Simulation summary

r2SCAN+rVV10 run on rubidium mercury beryllium bromide Rb2HgBe2Br6 [P-1] finished: number of 4p electrons per rubidium atom in filled states = 6.0, rubidium 4p band centre (filled states only, valence band top at zero) = -9.82 eV, number of 5d electrons per mercury atom in filled states = 10, mercury 5d band centre (filled states only, valence band top at zero) = -4.20 eV, number of 4p electrons per bromine atom in filled states = 5.4, bromine 4p band centre (filled states only, valence band top at zero) = -1.97 eV